Simulation summary

## PtCu6Tl (space group P-6m2, hexagonal)
GGA-PBEsol results
remark: doubtful
average DOS within approximately ±0.2 eV of the Fermi level: 0.325 states/eV per atom

## Zn2In2As2SeS (space group Pm)
GGA-PBEsol results
computed VBM–CBM gap: 0.00 eV